{"compound": "TaNb7", "space_group": "I4/mmm", "system": "(100) surface, 6.9 Å film", "method": "HSE06", "remark": "doubtful: it includes the strain energy of another functional's geometry", "E_surf [J/m²]": 2.32}
{"compound": "titanium vanadium carbide TiVC", "space_group": "No. 122", "system": "(110) facet, 4.8 Å film", "method": "r2SCAN", "remark": "doubtful: the cells may be in different spin or electronic states, so their differences needn't come from the stated change", "E_surf [J/m²]": 3.02}
{"compound": "intermetallic TaW (311) surface", "space_group": "No. 227", "system": "5.8 Å film", "method": "HSE06", "remark": "doubtful: it includes the strain energy of another functional's geometry", "E_surf [J/m²]": 3.74}
{"compound": "NaLiZnTe2", "space_group": "P3m1", "system": "(11-20) surface, 13.3 Å film", "method": "r2SCAN", "E_surf [J/m²]": 0.28}
{"compound": "intermetallic Ni₃InAl₂ (110) surface", "space_group": "No. 123", "system": "4.1 Å film", "method": "r2SCAN+rVV10", "remark": "doubtful: it includes the strain energy of another functional's geometry", "E_surf [J/m²]": 1.77}
{"compound": "Bi2O2S", "space_group": "Pnnm", "system": "(100) surface, 7.6 Å film", "method": "LDA", "remark": "doubtful: it includes the strain energy of another functional's geometry", "E_surf [J/m²]": 0.69}
{"compound": "silver fluoride Ag₅F₆", "space_group": "No. 12", "system": "(010) facet, 4.9 Å film", "method": "HSE06", "remark": "doubtful: it includes the strain energy of another functional's geometry", "E_surf [J/m²]": 0.47}
{"compound": "BaGa4", "space_group": "I4/mmm", "system": "(100) surface, 13.6 Å film", "method": "r2SCAN+SOC", "E_surf [J/m²]": 0.76}
{"compound": "tin bromide SnBr₂", "space_group": "No. 176", "system": "(101̄0) facet, 14.3 Å film", "method": "PBEsol", "E_surf [J/m²]": 0.07}
{"compound": "calcium iron nickel arsenide CaFeNiAs₂", "space_group": "No. 119", "system": "(100) facet, 6.0 Å film", "method": "r2SCAN", "remark": "not the ground state", "E_surf [J/m²]": 1.15}
{"compound": "ruthenium palladium nickel germanide RuPd₂NiGe₂", "space_group": "No. 137", "system": "(001) facet, 19.1 Å film", "method": "r2SCAN", "E_surf [J/m²]": 1.32}
{"compound": "intermetallic Ni₄AgAl₅ (101) surface", "space_group": "No. 123", "system": "11.3 Å film", "method": "optB86b-vdW", "remark": "doubtful: it includes the strain energy of another functional's geometry", "E_surf [J/m²]": 2.15}
{"compound": "RbAuC2", "space_group": "P4/mmm", "system": "(110) surface, 6.3 Å film", "method": "PET-OMat-S (machine-learned potential)", "E_surf [J/m²]": 0.10}
{"compound": "intermetallic NbRu₂NiAl₂ (010) surface", "space_group": "No. 38", "system": "4.2 Å film", "method": "vdW-DF3-opt1", "remark": "doubtful: it includes the strain energy of another functional's geometry", "E_surf [J/m²]": 2.27}
{"compound": "strontium copper germanide SrCuGe", "space_group": "No. 187", "system": "(112̄0) facet, 6.2 Å film", "method": "r2SCAN+D3(BJ)+SOC", "remark": "doubtful: it includes the strain energy of another functional's geometry", "E_surf [J/m²]": 1.15}
{"compound": "Hf2MoSi2", "space_group": "P4/mbm", "system": "(101) surface, 11.4 Å film", "method": "optB88-vdW", "remark": "doubtful: it includes the strain energy of another functional's geometry", "E_surf [J/m²]": 2.57}
{"compound": "PbSnSSe (101̄0) surface", "space_group": "No. 166", "system": "4.8 Å film", "method": "HSE06", "remark": "doubtful: it includes the strain energy of another functional's geometry", "E_surf [J/m²]": 0.16}
{"compound": "Sc5Ag4Al", "space_group": "P4/mmm", "system": "(110) surface, 4.8 Å film", "method": "HSE12", "remark": "doubtful: it includes the strain energy of another functional's geometry", "E_surf [J/m²]": 1.29}
{"compound": "intermetallic Cr₂FeAl (110) surface", "space_group": "No. 216", "system": "4.0 Å film", "method": "PBEsol", "remark": "doubtful", "E_surf [J/m²]": 2.39}
{"compound": "intermetallic Mn₂Co₃Al (010) surface", "space_group": "No. 65", "system": "5.9 Å film", "method": "PET-OMat-S (machine-learned potential)", "E_surf [J/m²]": 2.63}
{"compound": "MgPtCuIn", "space_group": "F-43m", "system": "(110) surface, 4.5 Å film", "method": "r2SCAN+SOC", "E_surf [J/m²]": 1.00}
{"compound": "intermetallic ScNi (110) surface", "space_group": "No. 221", "system": "17.7 Å film", "method": "HSE06", "remark": "doubtful: it includes the strain energy of another functional's geometry", "E_surf [J/m²]": 1.38}
{"compound": "intermetallic Co₄Pt (110) surface", "space_group": "No. 87", "system": "12.0 Å film", "method": "MEAM (force field)", "E_surf [J/m²]": 2.11}
{"compound": "intermetallic Ta₄Mo₃ (0001) surface", "space_group": "No. 166", "system": "19.6 Å film", "method": "SevenNet-l3i5 (machine-learned potential)", "E_surf [J/m²]": 2.61}